First-principles data

Q: What does DFT-PBEsol give for niobium oxyphosphate [No. 129]?
A: The energy of formation is -2.59 eV per atom.